{"compound": "Au4Nb", "space_group": "I4/mmm", "method": "r2SCAN+SOC", "remark": "doubtful: it includes the strain energy of another functional's geometry", "E_f [eV atom⁻¹]": -0.12}
{"compound": "As4Bi3SbSc4Y4", "space_group": "R3m", "method": "GGA-PBEsol", "GH [GPa]": 40.50, "polycrystalline Young's modulus (Hill) [GPa]": 102.9, "stiffness matrix element C11 [GPa]": 122.2, "stiffness matrix element C12 [GPa]": 41.21, "stiffness matrix element C13 [GPa]": 57.88, "stiffness matrix element C33 [GPa]": 112.3}
{"compound": "Cs2Se4SnZn", "space_group": "I-42m", "method": "GGA-PBEsol", "θD from elastic constants [K]": 158.7}
{"compound": "Sc3Se", "system": "(001) film, about 8 Å thick, with In for the outermost Sc", "method": "PBEsol+SOC", "electronic density of states near the Fermi level (within about 0.2 eV) [states/eV per atom]": 0.783}
{"compound": "MnGaGe", "space_group": "P4/nmm", "system": "Rh substituting for Mn, 1 in 8", "method": "PBEsol+DMFT", "largest local d moment surviving at long times in the paramagnet [μB]": 2.041, "instantaneous d-shell moment (maximum over sites) [μB]": 2.639}
{"compound": "MnAl6Si2", "space_group": "P-62m", "method": "HSE", "computed VBM–CBM gap [eV]": 0.00}
{"compound": "Ta3W5", "space_group": "R32", "method": "MS-B86bl", "electronic density of states near the Fermi level (within about 0.4 eV) [states/eV per atom]": 0.743, "alloy formation energy referenced to the Pm-3n phases of tungsten and tantalum [meV per atom]": -41.95}
{"compound": "Co3Si", "space_group": "P63/mmc", "system": "silicon-site ruthenium, 1 in 6", "method": "OFR2", "electronic density of states near the Fermi level (within about 0.4 eV) [states/eV per atom]": 1.293}